1. In<sub>3</sub>AlAs<sub>2</sub>Sb<sub>2</sub> (Pmm2), point defect Sn<sub>As</sub> (next to 4 In), site fraction 1/8: HSE06 calculated widest gap near the Fermi level 0.309 eV, calculated gap between filled and empty levels 0.000 eV
2. H<sub>6</sub>CdI<sub>2</sub>C<sub>2</sub>N<sub>2</sub>O<sub>2</sub> (P-1), point defect V<sub>I</sub><sup>×</sup>, cell size N<sub>atoms</sub> = 30: TM calculated widest gap near the Fermi level 1.491 eV, calculated gap between filled and empty levels 0.224 eV
3. GeBi<sub>2</sub>Te<sub>4</sub> (R-3m): revPBE0 calculated widest gap near the Fermi level 1.558 eV, calculated gap between filled and empty levels 1.558 eV; vs experiment: band gap = 0.19 eV (trigonal)
4. O<sub>2</sub>I (P2<sub>1</sub>/c), point defect V<sub>O</sub><sup>×</sup> (site 1 of 4), cell size N<sub>atoms</sub> = 24: r²SCAN+D4 calculated widest gap near the Fermi level 1.732 eV, calculated gap between filled and empty levels 1.732 eV
5. B3 beryllium sulfide, point defect Co<sub>Be</sub>, site fraction 1/27: WC (remark: doubtful) calculated widest gap near the Fermi level 1.111 eV; vs experiment: undoped BeS (F-43m): band gap = 5.5 eV
6. LiH3NI (P21), neutral H vacancy (site 2 of 3), 48-atom cell: DD-PBE0 (remark: doubtful) calculated widest gap near the Fermi level 4.622 eV
7. Hg<sub>3</sub>Zn<sub>5</sub>S<sub>8</sub> (Pm), point defect V<sub>S</sub><sup>×</sup> (site 2 of 8), cell size N<sub>atoms</sub> = 32: HSE06 calculated widest gap near the Fermi level 1.970 eV, calculated gap between filled and empty levels 1.970 eV
8. In<sub>5</sub>Ga<sub>3</sub>N<sub>8</sub> (Pm), point defect P<sub>N</sub> (site 7 of 8), site fraction 1/16: HSE06 calculated widest gap near the Fermi level 0.532 eV, calculated gap between filled and empty levels 0.532 eV